Calculated properties

Within r2SCAN on HSE06 geometries, a defect pair of a substitutional selenium atom and a substitutional platinum atom in Si (charge +1, spin 1/2, about C1 symmetry, nucleus: Si with 4 Si at 2.35 to 2.36 Å, 3.87 Å from the atom with the most spin) (remark: sensitive to the k-mesh; rough, as it's sensitive to the k-mesh; the isotropic part lacks core polarization) is found to have a ²⁹Si isotropic hf coupling (Axx + Ayy + Azz)/3 of -37.4 MHz and an anisotropic part b of the silicon-29 hyperfine interaction (where A∥ = a + 2b) of -4.77 MHz.
Within r2SCAN on HSE06 geometries, a defect pair of a vanadium-on-silicon substitution and a scandium-on-silicon substitution in 4H-SiC (4H polytype, charge +1, spin 1/2, on the quasi-cubic site of Si and the quasi-cubic site of Si, about C1 symmetry, nucleus: Si with 4 C at 1.86 to 1.88 Å, 1.86 Å from the atom with the most spin) (remark: the isotropic part lacks core polarization) is found to have a ²⁹Si isotropic hf coupling (Axx + Ayy + Azz)/3 of 25.9 MHz and an anisotropic part b of the silicon-29 hyperfine interaction (where A∥ = a + 2b) of -0.99 MHz.
A niobium-on-silicon substitution in beta-Si₃N₄ (charge -1, spin 1, about Cs symmetry, nucleus: Si with 4 N at 1.67 to 1.78 Å, 2.84 Å from the atom with the most spin) was studied in HSE06 (remark: the isotropic part lacks core polarization), where its ²⁹Si isotropic hf coupling (Axx + Ayy + Azz)/3 equals -17.4 MHz and its anisotropic part b of the silicon-29 hyperfine interaction (where A∥ = a + 2b) equals -0.42 MHz.